Simulation summary

Compound & System & Functional & Remark & Result \\
\hline
amorphous gallium-zinc oxide (1:5 Ga:Zn) & O atom (bonded to 4 Zn at 1.93 to 2.02 Å), defect-free, melt-quenched sample 5 & HSE06 on r2SCAN geometries & such values missed their lab check; a learned potential made the glass & NQCC C_Q for ¹⁷O 1.93 MHz \\
substitutionally Cl-doped w-CdSe (P6₃mc), Cl_Se at 2.78% site fraction of the Se sublattice, 4.9×10²⁰ cm⁻³ & periodic dopant array, charge state q = 0, cell fixed to the undoped r2SCAN+rVV10 lattice, no SOC & r2SCAN & the same calculation in HSE06 missed its lab check & Burstein–Moss shift of the undoped host at the same electron concentration in the rigid-band approximation 1.240 eV; m*$_{opt}$ (undoped host, rigid bands, same electron concentration) 0.333 m_e; bare plasma frequency ω$_{p}$ of the pristine host under rigid-band n-type doping to the same carrier density 1.42 eV \\
ZnO & zinc-site rhenium (Re$_{Zn}$), charge +2, spin 3/2, about Cs symmetry, nucleus: Zn with 4 O at 1.94 to 1.99 Å, 3.55 Å from the atom with the most spin, mean of 2 alike & HSE06 & the isotropic part lacks core polarization & a$_{iso}$(⁶⁷Zn) 7.68 MHz; b(⁶⁷Zn) (hyperfine convention A∥ = a + 2b) 0.51 MHz \\
bare NiAl(110) & ordered monolayer of the phosphonic acid C12H24F3O3P (R-PO(OH)2 → RPO3H* + ½ H2, R = 12,12,12-trifluorododecyl), 2.89 molecules per nm², 1 per cell & rev-vdW-DF2 & this kind of calculation missed its lab check & SAM thickness (uncoated surface's top atom to molecules' top atom, H atoms excluded) 12.5 Å \\